Simulation summary

We ran DFT (PBEsol) on a neutral Zr antisite on the Nb site in ZrTiNbN$_3$ (#44) (30-atom cell, chemical potentials of the pure elements) and found that its formation energy is -1.3 eV.
When a neutral Ge antisite on the Zr site (8-fold site) in Zr$_3$GeO$_8$ (#121) (24-atom cell, chemical potentials of the pure elements) is calculated with DFT (PBEsol), the formation energy is 8.0 eV.
We ran SevenNet-0 (machine-learned potential) on a neutral Ni vacancy in NiSb2 (Pnnm) (24-atom cell, Ni-rich) and found that its formation energy is 1.1 eV.
When a neutral Pb antisite on the Ti site in tetragonal PbTiO$_3$ (30-atom cell, chemical potentials of the pure elements) is calculated with r2SCAN meta-GGA (remark: doubtful: it includes the strain energy of another functional's geometry), the formation energy is 8.3 eV.
When a neutral O vacancy (next to 1 Ge and 2 Si) in GeSiO4 (P-421m) (24-atom cell, from the pure elements) is calculated with MACE-MPA-0 (machine-learned potential), the formation energy is 5.3 eV.
When a neutral Te vacancy (site 2 of 2) in a sheet of MoTe2 (36-atom cell, Te-rich) is calculated with r2SCAN meta-GGA, the formation energy is 1.9 eV.
When a neutral Cu monovacancy in SrCuSb (#194) (24-atom cell, chemical potentials of the pure elements) is calculated with r2SCAN meta-GGA, the formation energy is 0.2 eV.
When a neutral Ge monovacancy (site 1 of 4) in Ge$_2$Si$_3$ (#160) (in the germanium-rich limit, using a cell of 40 atoms) is calculated with DFT (PBE), the formation energy is 3.1 eV.